Calculated properties

Calculations on the reaction Ru(cymene)(chd)* + O* → Ru(cyclo[CH2CHCHCHCHCH])(cymene)* + OH* on Ru(10-15) precovered with 5.9 O per nm² (1.69 nm² cell, chd: 1,3-cyclohexadiene, cymene: p-cymene) with rev-vdW-DF2 (remark: this method missed its lab check on clean surfaces' barriers; the barrier may be far too high, as the path may not begin at the reactant's lowest pose; the layer rearranges into a higher form than its reference, and a lower one may exist; the search may have missed a lower arrangement of the layer; the clean surface's cell may differ in width) yield a ΔΔE_TS (covered − clean, each vs. gas phase) of 3.43 eV. With r²SCAN+rVV10//rev-vdW-DF2, we obtain for the reaction SiHCl3* → SiCl3* + H* on Ni/Si-terminated NiSi(111) precovered with 0.6 iPr-dad per nm² (1.54 nm² cell, iPr-dad: 1,4-diisopropyl-1,4-diazabutadiene) (remark: the same calculation in rev-vdW-DF2 missed its lab check on clean surfaces' barriers; the clean surface's cell may differ in width) a ΔΔE_TS (covered − clean, each vs. gas phase) of -0.11 eV. With RPBE//rev-vdW-DF2, we obtain for the reaction Ir(EtCp)(chd)* → Ir(cyclo[C(CHCH3)CHCHCHCH])(chd)* + H* on Ir(211) precovered with 7.7 CO per nm² (1.82 nm² cell, chd: 1,3-cyclohexadiene) (remark: the barrier may be far too high, as the path may not begin at the reactant's lowest pose; the clean surface's value is doubtful; it binds differently on the clean surface) a ΔΔE_TS (covered − clean, each vs. gas phase) of 6.49 eV. Calculations on the reaction Al(C2H5)3* → Al(C2H5)2* + C2H5* on Al-terminated γ-TiAl(110) precovered with 2.9 CH3CH(CH3)O per nm² (lateral cell area: 1.37 nm²) with RPBE//rev-vdW-DF2 (remark: the saddle has no imaginary mode on a rigid slab; it binds differently on the clean surface) yield a ΔΔE_TS (covered − clean, each vs. gas phase) of 1.27 eV. With r²SCAN+rVV10//rev-vdW-DF2, we obtain for the reaction RhCl3* → RhCl2* + Cl* on Si-terminated MnP-type RhSi(011) (axes b < a < c) precovered with 7.6 Cl per nm² (1.58 nm² cell) (remark: the same calculation in rev-vdW-DF2 missed its lab check on clean surfaces' barriers; the layer rearranges into a higher form than its reference, and a lower one may exist) a ΔΔE_TS (covered − clean, each vs. gas phase) of 1.95 eV. With RPBE//rev-vdW-DF2, we obtain for the reaction chd* → cyclo[CH2CHCHCHCHCH]* + H* on Mo(110) precovered with 1.7 PhEt per nm² (1.75 nm² cell, PhEt: ethylbenzene, chd: 1,3-cyclohexadiene) (remark: the layer rearranges into a higher form than its reference, and a lower one may exist; the search may have missed a lower arrangement of the layer; the clean surface's cell may differ in width) a ΔΔE_TS (covered − clean, each vs. gas phase) of 0.83 eV. With rev-vdW-DF2, we obtain for H2* → 2 H* on hfac-precovered Rh(111) (1.9 hfac nm⁻²) (1.57 nm² cell, hfac: hexafluoroacetylacetonate) (remark: this method missed its lab check on clean surfaces' barriers; the clean surface's cell may differ in width) a ΔΔE_TS (covered − clean, each vs. gas phase) of 0.05 eV. Calculations on TaBr5* → TaBr4* + Br* on H-precovered, Si-terminated TaSi2(10-12) (13.8 H/nm²) (lateral cell area: 1.53 nm²) with optB88-vdW//rev-vdW-DF2 (remark: the same calculation in rev-vdW-DF2 missed its lab check on clean surfaces' barriers; it binds differently on the clean surface) yield a ΔΔE_TS (covered − clean, each vs. gas phase) of 1.32 eV. With optB88-vdW//rev-vdW-DF2, we obtain for the dissociation of SiHCl3* into SiCl3* and H* on the Si-terminated C54 TiSi2(111) surface precovered with 13.2 F atoms/nm² (lateral cell area: 1.36 nm²) (remark: the same calculation in rev-vdW-DF2 missed its lab check on clean surfaces' barriers; the barrier may be too high, as the path starts above the reactants' lowest state; the surface itself rearranges; counts from the reactant's rearranged layer; the top may be too high, as its layer is in a higher form than the reactant's; the search may have missed a lower arrangement of the layer; may include a further rebuilding of the surface; the layer is metastable; the clean surface's value is doubtful) a ΔΔE_TS (covered − clean, each vs. gas phase) of 2.12 eV. With rev-vdW-DF2, we obtain for CH3* → CH2* + H* on C-precovered, Al-terminated Al3Ti(110) (12.1 C/nm²) (lateral cell area: 1.4 nm²) (remark: this method missed its lab check on clean surfaces' barriers; the layer has a lower arrangement that the search missed; the surface itself rearranges; counts from the reactant's rearranged layer; the search may have missed a lower arrangement of the layer; may include a further rebuilding of the surface) a ΔΔE_TS (covered − clean, each vs. gas phase) of -0.39 eV. With r²SCAN+rVV10//rev-vdW-DF2, we obtain for the reaction Al(CH3)2Cl* → Al(CH3)Cl* + CH3* on Al/Sc-terminated Al3Sc(111) precovered with 2.5 acac per nm² (2.03 nm² cell, acac: acetylacetonate) (remark: the same calculation in rev-vdW-DF2 missed its lab check on clean surfaces' barriers; the barrier may be too high, as the path starts above the reactants' lowest state; it binds differently on the clean surface; the clean surface's cell may differ in width) a ΔΔE_TS (covered − clean, each vs. gas phase) of 1.08 eV. Calculations on the reaction Ru(PF3)2* → Ru(PF3)* + PF3* on Ru/Si-terminated CsCl-type RuSi(110) precovered with 6.2 P per nm² (lateral cell area: 0.97 nm²) with r²SCAN+rVV10//rev-vdW-DF2 (remark: the same calculation in rev-vdW-DF2 missed its lab check on clean surfaces' barriers; the surface itself rearranges; the layer rearranges into a higher form than its reference, and a lower one may exist; the clean surface was searched harder than the layer; the clean surface's value is doubtful) yield a ΔΔE_TS (covered − clean, each vs. gas phase) of -0.18 eV. With r²SCAN+rVV10//rev-vdW-DF2, we obtain for the reaction Co(tmeda)Cl2* → Co(CH3N(CH3)CH2CHN(CH3)CH3)Cl2* + H* on Si-terminated CoSi2(111) precovered with 5.4 CH3 per nm² (1.49 nm² cell, tmeda: tetramethylethylenediamine) (remark: the same calculation in rev-vdW-DF2 missed its lab check on clean surfaces' barriers; the surface itself rearranges; the clean surface was searched harder than the layer; only an estimate, as no saddle converged; the clean surface's value is doubtful) a ΔΔE_TS (covered − clean, each vs. gas phase) of 0.60 eV. With RPBE//rev-vdW-DF2, we obtain for the reaction H2* → 2 H* on Si-terminated NiSi2(111) precovered with 13.0 Si per nm² (1.15 nm² cell) (remark: the surface itself rearranges; it binds differently on the clean surface) a ΔΔE_TS (covered − clean, each vs. gas phase) of -0.15 eV. With rev-vdW-DF2, we obtain for the reaction Si3H8* → SiH3SiH2* + SiH3* on Co/Si-terminated CoSi(100) precovered with 1.9 (EtCp) per nm² (lateral cell area: 1.56 nm²) (remark: this method missed its lab check on clean surfaces' barriers; the clean surface's cell may differ in width) a ΔΔE_TS (covered − clean, each vs. gas phase) of 0.59 eV.